DFT results

HSE06 ΔSCF on r2SCAN+rVV10 geometries run on OCH3-terminated α-cristobalite SiO2(101) (4.9 OCH3/nm²), N atom (in C6H6N; bonded to H and C, and to C of the surface; accepting an H bond from O, donating an H bond to O) of reacted aniline (split into C7H9N (with CH3 from the slab, with no bond to the surface) and H (on O)), coverage = 0.61/nm2 (remark: not checked against measurements; other products may be lower) finished: ΔEB(N 1s) relative to N bound to 2 H and C in aniline vapor = -1.29 eV
PBEsol ΔSCF on r2SCAN+rVV10 geometries run on non-crystalline HfO2 carrying 6.7 OH per nm² of surface, N atom (in C6H19AlN3; bonded to 2 C and Al) of reacted Al(NMe2)3 (turned into C6H19AlN3 (with H from the slab, on Hf and O)), coverage = 0.84/nm2 (remark: not checked against measurements; one small patch, and a learned potential made the glass; other products may be lower) finished: N 1s core-level shift vs. N bonded to 2 C and Al in gaseous tris(dimethylamido)aluminum = -0.30 eV